Crystal & Space group & Functional & Remark & Result \\
\hline
AlLa$_4$ & I4/m & r2SCAN & - & resistivity–mean free path product along the worst axis 19.3 ×10⁻¹⁶ Ω m² \\
Ca2Pd7ZnP3 & I-4m2 & r2SCAN & - & n(Pd 4d) per atom summed over filled states 9.3; centre of gravity of the occupied Pd 4d states with respect to the Fermi energy -3.30 eV; n(Zn 3d) per atom summed over filled states 10; centre of gravity of the occupied Zn 3d states with respect to the Fermi energy -7.04 eV; n(P 3p) per atom summed over filled states 3.9; centre of gravity of the occupied P 3p states with respect to the Fermi energy -4.02 eV \\
RhTaSe$_4$ & Pmn2$_1$ & r²SCAN+rVV10 & - & average QTAIM charge of Rh 0.19 e; average QTAIM charge of Ta 1.86 e; average QTAIM charge of Se -0.51 e \\
AuCuMnCr & I$\bar{4}$m2 & r2SCAN & - & bulk modulus K 122 GPa \\
WCoCa$_2$O$_6$ & C2/m & r²SCAN+U & - & Néel transition temperature 23 K; mean-field ordering temperature 29 K; Curie-Weiss temperature θ$_{CW}$ -36 K; magnon band width 5.6 meV; maximum magnon velocity v$_{max}$ 3.9 km/s; slowest spin-wave velocity v$_{sw}$ 3.1 km/s \\
In$_3$AuMg$_4$ & P4/mmm & r2SCAN & metallic, and in good metals electrons carry most of the heat & Pugh ratio (K/G) 4.10; v$_l$ 3.35 km/s; transverse elastic wave velocity v$_t$ 1.44 km/s; average sound velocity 1.63 km/s; Debye temperature θ$_D$ 174 K; minimum lattice contribution to the thermal conductivity 0.45 W/(m K) \\
C$_{12}$H$_{18}$N$_4$O$_2$ & C2/c & r²SCAN+rVV10 & - & nearest-neighbour bond length d(H–O) 0.99 Å; nearest-neighbour bond length d(C–H) 1.08 Å; nearest-neighbour bond length d(C–N) 1.33 Å \\
Sc$_2$BaSb$_2$ & I4/mmm & r²SCAN+rVV10 & - & absorption cross section per particle volume (C$_{abs}$/V) for a small sphere immersed in water, 400 to 700 nm 13 μm²/μm³; absorption cross section per particle volume (C$_{abs}$/V) for a small sphere immersed in water, 700 to 1350 nm 4.9 μm²/μm³ \\
F2 I2 Ir1 & Cmmm, no. 65 & r²SCAN+rVV10 & - & formation energy per atom -0.96 eV atom⁻¹ \\
Sr$_3$P$_2$ & Ia$\bar{3}$ & r²SCAN+rVV10 & - & electron band mass 0.29 m_e \\
Pd$_2$CoRb$_2$S$_4$ & Fmmm & r²SCAN+rVV10 & - & average spin moment per Co atom including induced moments 1 μB \\
CsCl-type RuPu & - & r2SCAN & - & average Bader volume of Pu 19.0 Å³; average Bader volume of Ru 20.2 Å³ \\
C$_6$H$_5$IO & P2$_1$2$_1$2$_1$ & r²SCAN + spin-orbit coupling & - & spin-orbit-induced spin splitting in the valence band 17 meV; VB spin-splitting coefficient α 0.15 eV Å; conduction-band spin splitting 21 meV; coefficient α of the linear-in-k spin splitting in the conduction band 0.12 eV Å \\
Au$_3$AgCs$_4$ & Pmm2 & r2SCAN & - & imaginary part of the interband dielectric function at 3 eV 4.5; imaginary part of the interband dielectric function at 5 eV 3.7 \\
ZrI2Br & Ama2 & r²SCAN+rVV10 & - & n(Zr 4d) per atom summed over filled states 2.8; centre of gravity of the occupied Zr 4d states with respect to the Fermi energy -3.93 eV; n(I 5p) per atom summed over filled states 5.2; centre of gravity of the occupied I 5p states with respect to the Fermi energy -4.05 eV; n(Br 4p) per atom summed over filled states 5.3; centre of gravity of the occupied Br 4p states with respect to the Fermi energy -4.86 eV \\
C$_{13}$H$_{19}$NO$_2$ & P$\bar{1}$ & r²SCAN+rVV10 & - & n(N 2p) per atom summed over filled states 3.8; normalized first moment of the occupied N 2p projected density of states about the VBM -6.33 eV \\
Ga$_3$PdSc$_3$ & C2/m & r2SCAN & - & n(Sc 3d) per atom summed over filled states 1.7; centre of gravity of the occupied Sc 3d states with respect to the Fermi energy -1.58 eV; n(Pd 4d) per atom summed over filled states 9.2; centre of gravity of the occupied Pd 4d states with respect to the Fermi energy -3.64 eV; n(Ga 4s) per atom summed over filled states 1.2; centre of gravity of the occupied Ga 4s states with respect to the Fermi energy -6.49 eV \\
Al$_2$CoTa & P4/mmm & r2SCAN & - & bulk modulus K 170 GPa \\
Ce$_3$Si$_6$N$_{11}$ & P4bm & r2SCAN & - & formation energy per atom -1.50 eV atom⁻¹ \\
ZnFeTi$_6$ & I4/mmm & r2SCAN & - & bulk modulus K 101 GPa \\
Ag$_2$YSr & P4/mmm & r2SCAN & - & density of states at the Fermi level 0.86 per eV per atom \\
NaYCl4 & P2/c & r²SCAN+rVV10 & - & distance to the convex hull 9 meV atom⁻¹; cohesive energy of the solid 4.30 eV atom⁻¹; crystal density 2.64 g cm⁻³ \\
NiPd3Sn2 & Ibam & r2SCAN & - & average QTAIM charge of Ni -0.14 e; average QTAIM charge of Pd -0.37 e; average QTAIM charge of Sn 0.63 e \\
Ga$_2$Cu$_2$LaCa & P$\bar{3}$m1 & r2SCAN & metallic, and in good metals electrons carry most of the heat & Pugh ratio (K/G) 2.49; v$_l$ 4.03 km/s; transverse elastic wave velocity v$_t$ 2.06 km/s; average sound velocity 2.31 km/s; Debye temperature θ$_D$ 247 K; minimum lattice contribution to the thermal conductivity 0.59 W/(m K) \\